Computed values

With HISS, we obtain for Zn_Al near the a-Al2O3/a-InGaZn4O7 interface (a-Al2O3 side, 0.9 Å from interface 2, site with 5 O nearest neighbors) (remark: one site in one model; shallow levels aren't counted) a stable charge with the Fermi level at the VBM of amorphous InGaZn4O7 of 1 e and a stable charge with the Fermi level at the CBM of amorphous InGaZn4O7 of -1 e.